Calculated properties

[DFT-HSE06] CdI2-type TiCl₂: highest Ti on-site moment magnitude within atom-centered spheres = 1.54 Bohr magnetons
[r2SCAN+rVV10] Tl2YGaCl6 (R-3): average net Bader charge per Tl atom = 0.78 e, average net Bader charge per Y atom = 2.16 e, average net Bader charge per Ga atom = 0.77 e, average net Bader charge per Cl atom = -0.75 e
[DFT-r2SCAN] Al₂S₃ (C2/m, monoclinic): conduction-band density-of-states effective mass = 0.89 m_e, effective conduction band density of states (300 K) = 2.1e+19 cm⁻³, energy of the next conduction band above the lowest one = 1.20 eV, effective mass of a hole (m*h) = 1.3 m_e, mdh* = 5.7 m_e, effective density of states for holes at T = 300 K = 3.5e+20 cm⁻³
[r2SCAN+rVV10] Sr₆As₂PCl₃ (C2/m, monoclinic): average net Bader charge per Sr atom = 1.46 e, average net Bader charge per As atom = -2.00 e, average net Bader charge per P atom = -2.03 e, average net Bader charge per Cl atom = -0.91 e
[DFT-r2SCAN] Ag₅Sb (Amm2, orthorhombic): width of the hyperbolic region = 0.00 eV, interband ε2 averaged over 800–2500 nm = 46
[DFT-r2SCAN] Ca₅Ta₄O₁₅ (P3̄c1, trigonal): average net Bader charge per Ca atom = 1.62 e, average net Bader charge per Ta atom = 2.99 e, average net Bader charge per O atom = -1.34 e
[DFT-r2SCAN] K₃NaOs₂O₉ (P6₃/mmc, hexagonal): average Bader volume per K atom = 19.0 Å3, average Bader volume per Na atom = 7.5 Å3, average Bader volume per Os atom = 9.6 Å3, average Bader volume per O atom = 15.2 Å3
[DFT-r2SCAN] monoclinic BaIrO₃ (C2/m, monoclinic): L* = 46, a* value = 9, b* = -5, CIELAB chroma C* = 10
[DFT-r2SCAN] Ca₂MgPd₂ (P4/mbm, tetragonal): reflectance at a wavelength of 450 nm = 48 %, reflectance at a wavelength of 550 nm = 63 %, reflectance at a wavelength of 633 nm = 67 %, reflectance at a wavelength of 650 nm = 68 %
[r2SCAN+rVV10] Cs₂LiZrBr₆ (R3̄m, rhombohedral): calculated direct gap Eg^dir = 0.59 eV
[r2SCAN+rVV10] Zn2InSb2 (I4/mmm): magnitude of the In quadrupole coupling constant = 16.6 MHz, highest nuclear quadrupole resonance frequency of indium = 2.76 MHz, antimony electric field gradient (Vzz) = -3.74 ×10²¹ V/m², Sb quadrupolar asymmetry parameter ηQ = 0.00, magnitude of the Sb quadrupole coupling constant = 49.2 MHz, highest nuclear quadrupole resonance frequency of antimony = 14.8 MHz
[r2SCAN+rVV10 shifted to the HSE06 gap] Sr2ZnSbAs (P21/m): n∞ = 3.04, optical dielectric constant = 9.26, n at 589 nm = 4.04, long-wavelength refractive-index anisotropy = 0.491, refractive-index anisotropy at 589 nm = 0.923, direct optical absorption onset E_onset at 1 μm⁻¹ = 1.59 eV
[DFT-r2SCAN] Mg₃Pd₂Au₂ (C2/m, monoclinic): reflectance at a wavelength of 450 nm = 54 %, reflectance at a wavelength of 550 nm = 61 %, reflectance at a wavelength of 633 nm = 71 %, reflectance at a wavelength of 650 nm = 72 %
[DFT-r2SCAN] Ca(BH₄)₂ (P4₂/m, tetragonal): boron 2p occupation number per atom = 2.9, band center ε_2p − E_VBM of occupied B states = -1.33 eV, hydrogen 1s occupation number per atom = 1.0, band center ε_1s − E_VBM of occupied H states = -2.53 eV
[DFT-r2SCAN] CaGa₅ (Immm, orthorhombic): average Bader volume per Ca atom = 14.3 Å3, average Bader volume per Ga atom = 20.9 Å3
[DFT-r2SCAN] La2Mg4FePt (Amm2): Js = 0.13 T, spin polarization P at the Fermi energy = -5 %